Simulation summary

- Cu2Zn2Ga (space group P-3m1): r²SCAN atomic volume 14 Å³ per atom
- ordered Mg0.5Zn0.5O (space group P6_3/mmc, No. 194): r²SCAN ΔH_f -2.0 eV per atom
- NbTiBaNaO6 (space group R3m, No. 160): r²SCAN r2SCAN high-frequency relative permittivity 5.22
- CuPt-ordered In0.5Ga0.5P (space group R3m, No. 160): HSE theoretical band gap E_g 1.5 eV [experiment: band gap 1.85 eV (CuPt-ordered, 298 K, ordered alloy, smallest gap observed)]
- Ba2CuUO6 (space group I4/m): r2SCAN+U D_calc 7.50 g/cc, formation energy with respect to competing phases 16 meV per atom
- ZrHf2C3 (space group P-3m1, No. 164): r²SCAN D_calc 10.57 g/cc, formation energy with respect to competing phases 2 meV per atom, cohesive energy E_c 7.96 eV per atom, Fermi-level density of states 0.12 per eV per atom
- ScPtTe (space group P4/nmm, No. 129): r2SCAN+rVV10 ΔH_f -1.1 eV per atom
- MgLi7Te2 (space group R3m, No. 160): r2SCAN+rVV10 theoretical band gap E_g 0.0 eV